Computed values

WTaCo8Al2 [P3m1] / PBEsol+DMFT / largest long-lived d-shell local moment in the paramagnetic state 0.402 μ_B / largest instantaneous d-electron local moment 1.479 μ_B / quasiparticle mass renormalization 1.480
Sn6Ge5C [P3m1] / vdW-DF-cx (remark: doubtful: it includes the strain energy of another functional's geometry) / formation energy 0.33 eV per atom